DFT results

| Compound | System | Functional | Remark | Result |
|---|---|---|---|---|
| non-crystalline SiO<sub>2</sub> with 4.1 surface OH groups per square nanometer | reaction [C2H3O2]* + Ti(NMe2)4 → NMe2* + [C2H3O2]Ti(NMe2)3 (Ti(NMe2)4 = tetrakis(dimethylamido)titanium) at a full inhibitor layer of acetic acid (bound by AcOH + OH* → C2H3O2* + H2O; 3.4 per nm²), less one molecule per cell,, supercell area of 1.45 nm² | ωB97M-V//r2SCAN+rVV10 | not checked against measurements; an unconfirmed saddle; one patch of a glass that a learned potential made; the slab has a lower form | apparent activation energy relative to the separated reactants -0.21 eV; E<sub>TS</sub> − E<sub>IS</sub>, with the adsorbed state as initial state (IS) 0.67 eV |
| amorphous InGaZnO4 (cooled at 270 K/ps) | O atom (bonded to 2 In and 1 Ga at 1.82 to 2.20 Å), defect-free, quenched sample 4 | LAK on r2SCAN geometries | such values missed their lab check; a learned potential made the glass; the sign means little, as η is near 1 | ¹⁷O C_Q 4.70 MHz |